Calculated properties

a collision-limit estimate on r2SCAN-D4//PBE0-D3(BJ) with Lindemann falloff run on gas-phase reaction WOI4 → WOI3 + I (remark: not checked against measurements) finished: log10 of the upper-bound rate coefficient in s⁻¹ (300 °C, 100 Pa N2 buffer gas) = 2.7
a collision-limit estimate on ωB97M-V//PBE0-D3(BJ) with Lindemann falloff run on the gas-phase reaction Al(N(CH3)2)2(CH3O) → Al(N(CH3)2)2 + CH3O (remark: not checked against measurements) finished: log10 of the upper-bound rate coefficient in s⁻¹ (300 °C, 100 Pa N2 buffer gas) = -25.4
a collision-limit estimate on CCSD(T)//PBE0-D3(BJ) with Lindemann falloff run on gas-phase reaction N2H4 → NH2NH + H (remark: not checked against measurements) finished: log10 of the upper-bound rate coefficient in s⁻¹ (300 °C, 100 Pa N2 buffer gas) = -17.1
a collision-limit estimate on r2SCAN-D4//PBE0-D3(BJ) with Lindemann falloff run on gas-phase reaction Al(C2H5)2I → Al(C2H5)I + C2H5 (remark: not checked against measurements) finished: log10 of the upper-bound rate coefficient in s⁻¹ (300 °C, 100 Pa N2 buffer gas) = -5.3
a collision-limit estimate on CCSD(T)//PBE0-D3(BJ) with Lindemann falloff run on the gas-phase reaction Al(N(CH3)2)3 → Al(CH3NCH2)(N(CH3)2)2 + H (remark: not checked against measurements) finished: log10 of the upper-bound rate coefficient in s⁻¹ (300 °C, 100 Pa N2 buffer gas) = -16.5
a collision-limit estimate on r2SCAN-D4//PBE0-D3(BJ) with Lindemann falloff run on the gas-phase reaction Al(N(CH3)2)Br2 → Al(CH3NCH2)Br2 + H (remark: not checked against measurements) finished: log10 of the upper-bound rate coefficient in s⁻¹ (300 °C, 100 Pa N2 buffer gas) = -15.3
a collision-limit estimate on PBE0-D3(BJ) with Lindemann falloff run on the gas-phase reaction C2H6 → 2 CH3 (remark: not checked against measurements) finished: log10 of the upper-bound rate coefficient in s⁻¹ (300 °C, 100 Pa N2 buffer gas) = -16.8
a collision-limit estimate on ωB97M-V//PBE0-D3(BJ) with Lindemann falloff run on gas-phase reaction WO2I → WO2 + I (remark: not checked against measurements; spin-contaminated) finished: log10 of the upper-bound rate coefficient in s⁻¹ (300 °C, 100 Pa N2 buffer gas) = -16.2
a collision-limit estimate on r2SCAN-D4//PBE0-D3(BJ) with Lindemann falloff run on gas-phase reaction CH3C(CH2)CH3 → CH3CCH2 + CH3 (remark: not checked against measurements) finished: log10 of the upper-bound rate coefficient in s⁻¹ (300 °C, 100 Pa N2 buffer gas) = -15.0
a collision-limit estimate on r2SCAN-D4//PBE0-D3(BJ) with Lindemann falloff run on gas-phase reaction WOCl → WCl + O (remark: not checked against measurements) finished: log10 of the upper-bound rate coefficient in s⁻¹ (300 °C, 100 Pa N2 buffer gas) = -56.2
a collision-limit estimate on PBE0-D3(BJ) with Lindemann falloff run on gas-phase reaction HfCpCl3 → HfCl3 + Cp (remark: not checked against measurements) finished: log10 of the upper-bound rate coefficient in s⁻¹ (300 °C, 100 Pa N2 buffer gas) = -17.9
a collision-limit estimate on ωB97M-V//PBE0-D3(BJ) with Lindemann falloff run on gas-phase reaction TaH3Cp2 → TaHCp2 + H2 (remark: not checked against measurements; the products need a change of spin) finished: log10 of the upper-bound rate coefficient in s⁻¹ (300 °C, 100 Pa N2 buffer gas) = 5.8
a collision-limit estimate on CCSD(T)//PBE0-D3(BJ) with Lindemann falloff run on gas-phase reaction NbH3Cp2 → NbHCp2 + H2 (remark: not checked against measurements; the products need a change of spin) finished: log10 of the upper-bound rate coefficient in s⁻¹ (300 °C, 100 Pa N2 buffer gas) = 6.4
a collision-limit estimate on ωB97M-V//PBE0-D3(BJ) with Lindemann falloff run on the gas-phase reaction cyclo[CH2CH2CH2CH2CH2CH2CHCH] → cyclo[CH2CH2CH2CHCH2CH2CHCH] + H (remark: not checked against measurements) finished: log10 of the upper-bound rate coefficient in s⁻¹ (300 °C, 100 Pa N2 buffer gas) = -18.0
a collision-limit estimate on PBE0-D3(BJ) with Lindemann falloff run on gas-phase reaction SiH4 → SiH3 + H (remark: not checked against measurements) finished: log10 of the upper-bound rate coefficient in s⁻¹ (300 °C, 100 Pa N2 buffer gas) = -19.7
a collision-limit estimate on ωB97M(2)//PBE0-D3(BJ) with Lindemann falloff run on the gas-phase reaction PhMe → cyclo[CCHCHCHCHCH] + CH3 (remark: not checked against measurements) finished: log10 of the upper-bound rate coefficient in s⁻¹ (300 °C, 100 Pa N2 buffer gas) = -21.7
a collision-limit estimate on CCSD(T)//PBE0-D3(BJ) with Lindemann falloff run on gas-phase reaction Al(CH3CH(CH2)CH3)2(dmap) → Al(CH3CH(CH2)CH3)2 + dmap, dmap: 1-dimethylamino-2-propoxide (remark: not checked against measurements) finished: log10 of the upper-bound rate coefficient in s⁻¹ (300 °C, 100 Pa N2 buffer gas) = -32.0
a collision-limit estimate on r2SCAN-D4//PBE0-D3(BJ) with Lindemann falloff run on gas-phase reaction Al(Me-amd)I2 → Al(Me-amd)I + I, Me-amd: N,N'-dimethylacetamidinate (remark: not checked against measurements) finished: log10 of the upper-bound rate coefficient in s⁻¹ (300 °C, 100 Pa N2 buffer gas) = -14.5
a collision-limit estimate on PBE0-D3(BJ) with Lindemann falloff run on gas-phase reaction Al(C2H5)2(dmap) → Al(CH3NCH2CH(CH3)O)(C2H5)2 + CH3, dmap: 1-dimethylamino-2-propoxide (remark: not checked against measurements) finished: log10 of the upper-bound rate coefficient in s⁻¹ (300 °C, 100 Pa N2 buffer gas) = -8.0
a collision-limit estimate on ωB97M(2)//PBE0-D3(BJ) with Lindemann falloff run on the gas-phase reaction Mo(N(CH3)2)4 → Mo(N(CH3)2)3(CH3N) + CH3 (remark: not checked against measurements) finished: log10 of the upper-bound rate coefficient in s⁻¹ (300 °C, 100 Pa N2 buffer gas) = 4.1
a collision-limit estimate on CCSD(T)//PBE0-D3(BJ) with Lindemann falloff run on gas-phase reaction PhEt → cyclo[C(CH2)CHCHCHCHCH] + CH3, PhEt: ethylbenzene (remark: not checked against measurements) finished: log10 of the upper-bound rate coefficient in s⁻¹ (300 °C, 100 Pa N2 buffer gas) = -10.9
a collision-limit estimate on PBE0-D3(BJ) with Lindemann falloff run on gas-phase reaction CH3CH(CH3)NHCCH → CH3CHCH3 + CHCNH (remark: not checked against measurements) finished: log10 of the upper-bound rate coefficient in s⁻¹ (300 °C, 100 Pa N2 buffer gas) = -4.2
a collision-limit estimate on r2SCAN-D4//PBE0-D3(BJ) with Lindemann falloff run on the gas-phase reaction Co2(CO)8 → Co2(CO)7 + CO (remark: not checked against measurements; a ground state's spin is unsure; the products need a change of spin) finished: log10 of the upper-bound rate coefficient in s⁻¹ (300 °C, 100 Pa N2 buffer gas) = 6.6
a collision-limit estimate on CCSD(T)//PBE0-D3(BJ) with Lindemann falloff run on gas-phase reaction CH3C(NH)NH2 → CH2C(NH)NH2 + H (remark: not checked against measurements) finished: log10 of the upper-bound rate coefficient in s⁻¹ (300 °C, 100 Pa N2 buffer gas) = -19.8